compound & space group & theory & remark & result \\
\hline
LaTeCl & P4/nmm, #129 & HSE06 + SOC & - & σaa/τ at zero doping and T = 600 K 0.00084 ×10¹⁸ per Ω m s; σaa/τ at zero doping and T = 900 K 0.028 ×10¹⁸ per Ω m s; σc/τ (undoped, 600 K) 0.00033 ×10¹⁸ per Ω m s; σc/τ (undoped, 900 K) 0.011 ×10¹⁸ per Ω m s \\
Zn5TeSe4 & I-4m2 & HSE06 + SOC & - & σaa/τ at zero doping and T = 900 K 4.3e-05 ×10¹⁸ per Ω m s; σc/τ (undoped, 900 K) 3.5e-05 ×10¹⁸ per Ω m s \\
Pb2O3 & Cmcm, #63 & HSE06 + SOC & - & σaa/τ at zero doping and T = 900 K 8.9e-05 ×10¹⁸ per Ω m s; intrinsic electrical conductivity in the b direction divided by the relaxation time at 900 K 9.1e-05 ×10¹⁸ per Ω m s; σc/τ (undoped, 900 K) 8.1e-05 ×10¹⁸ per Ω m s \\
BiGa2S4 & P4/nnc, #126 & r2SCAN + SOC & - & intrinsic conductivity per unit relaxation time (σ/τ) at T = 900 K 2.4e-05 ×10¹⁸ per Ω m s \\
BaMgAsF & P4/nmm & r2SCAN + SOC & - & σaa/τ at zero doping and T = 900 K 7.9e-05 ×10¹⁸ per Ω m s; σc/τ (undoped, 900 K) 2.4e-05 ×10¹⁸ per Ω m s \\
Ba3Sn2 & P43212, #96 & r2SCAN + SOC & The undoped crystal's own electrons and holes change the coefficient by 10 μV/K or more up to 10¹⁹ per cm³ at 600 K and up to 10²⁰ at 900 K, and the second set's often at heavier doping and lower temperature too. Those values, of which some even have their sign reversed, hang on the gap, and on giving electrons and holes the same relaxation time. r2SCAN usually makes a gap too narrow. HSE06 gives these bands a gap of 0.71 eV & σc/τ (undoped, 300 K) 3.7e-05 ×10¹⁸ per Ω m s; σc/τ (undoped, 600 K) 0.028 ×10¹⁸ per Ω m s; σc/τ (undoped, 900 K) 0.26 ×10¹⁸ per Ω m s \\
ordered W0.25Mo0.75S2 & P-6m2, #187 & r2SCAN + SOC & The undoped crystal's own electrons and holes change the coefficient by 10 μV/K or more up to 10¹⁸ per cm³ at 900 K, and the second set's often at heavier doping and lower temperature too. Those values hang on the gap, and on giving electrons and holes the same relaxation time. r2SCAN usually makes a gap too narrow & σc/τ (undoped, 600 K) 0.00015 ×10¹⁸ per Ω m s; σc/τ (undoped, 900 K) 0.0067 ×10¹⁸ per Ω m s \\
Ca4BiSbS & I4mm, #107 & HSE06 + SOC & - & σaa/τ at zero doping and T = 600 K 0.00013 ×10¹⁸ per Ω m s; σaa/τ at zero doping and T = 900 K 0.0076 ×10¹⁸ per Ω m s; σc/τ (undoped, 600 K) 0.00011 ×10¹⁸ per Ω m s; σc/τ (undoped, 900 K) 0.0055 ×10¹⁸ per Ω m s \\